Task: estimate the r2SCAN+rVV10 with HSE06 band edges result for a Rb2S (110)/ZrSe3 (001) junction.
Answer: VBO (film relative to the substrate) 0.44 eV and CBO (film relative to the substrate) 2.45 eV

Task: estimate the r2SCAN+rVV10 with HSE06 band edges result for an AgAlSe2 (101)/orthorhombic perovskite BaTiO3 (010) junction.
Answer: VBO (film relative to the substrate) 2.65 eV and CBO (film relative to the substrate) 1.45 eV

Task: estimate the r2SCAN+rVV10 with HSE06 band edges result for a PbF2 (110)/PbSe (110) junction.
Answer: VBO (film relative to the substrate) -2.92 eV

Task: estimate the r2SCAN+rVV10 with HSE06 band edges result for F-43m BeTe(110) on P-4m2 AlInP2(112) [zincblende (110)], fit 4 (remark: this method missed its lab check).
Answer: VBO (film relative to the substrate) 0.28 eV and CBO (film relative to the substrate) 0.48 eV

Task: estimate the r2SCAN+rVV10 with HSE06 band edges result for P4/nmm BaHI(001) on Fm-3m GeTe(100).
Answer: VBO (film relative to the substrate) -1.91 eV and CBO (film relative to the substrate) 1.30 eV

Q: What does r2SCAN+rVV10 with dielectric-dependent hybrid r2SCAN band edges give for a CdGeAs2 (101)/CdSiAs2 (101) junction, fit 2 (remark: not checked against measurements)?
A: The VBO (film relative to the substrate) is 0.26 eV and the CBO (film relative to the substrate) is -0.82 eV.

Task: estimate the r2SCAN+rVV10 with HSE06 band edges result for a Cu2O (110)/CaSe (100) junction.
Answer: VBO (film relative to the substrate) 0.27 eV and CBO (film relative to the substrate) -0.63 eV

Q: What does r2SCAN+rVV10 with HSE06 band edges give for a BP (111)B/ZnO (0001)A junction?
A: The VBO (film relative to the substrate) is 2.27 eV and the CBO (film relative to the substrate) is 1.70 eV.

Task: estimate the r2SCAN+rVV10 with HSE06 band edges result for a Sr2NBr (10-14)/Sb2Se3 (101) junction.
Answer: VBO (film relative to the substrate) -1.07 eV and CBO (film relative to the substrate) 0.47 eV

Q: What does r2SCAN+rVV10 with HSE06 band edges give for a Sb2Se3 (101)/PrOBr (001) junction (remark: 4f levels left out)?
A: The VBO (film relative to the substrate) is 1.67 eV and the CBO (film relative to the substrate) is -2.36 eV.

Q: What does r2SCAN+rVV10 with HSE06 band edges give for a Ta2O5 (110)/MoO3 (100) junction?
A: The VBO (film relative to the substrate) is 2.30 eV and the CBO (film relative to the substrate) is 3.78 eV.

Q: What does r2SCAN+rVV10 with HSE06 band edges give for a Ba3Nb2O8 (01-12)/ThOTe (001) junction?
A: The VBO (film relative to the substrate) is -3.33 eV and the CBO (film relative to the substrate) is 2.32 eV.

Q: What does r2SCAN+rVV10 give for F-43m AlP(110) on I-42d ZnSnP2(110), fit 4 (remark: this method missed its lab check)?
A: The VBO (film relative to the substrate) is -0.84 eV and the CBO (film relative to the substrate) is -0.25 eV.

Task: estimate the r2SCAN+rVV10 with HSE06 band edges result for I-42d SiO2(100) on P-4m2 AlInP2(100) [zincblende (110)].
Answer: VBO (film relative to the substrate) -3.86 eV and CBO (film relative to the substrate) 1.78 eV

Task: estimate the r2SCAN+rVV10 with HSE06 band edges result for a CsCl (100)/InGaSb2 (001) [zincblende (100)] junction.
Answer: VBO (film relative to the substrate) -4.34 eV and CBO (film relative to the substrate) 2.13 eV

Q: What does r2SCAN+rVV10 with HSE06 band edges give for P4/mmm K2PtCl4(201) on Pmc21 InGaN2(110) [wurtzite (10-10)]?
A: The VBO (film relative to the substrate) is -1.29 eV and the CBO (film relative to the substrate) is 0.19 eV.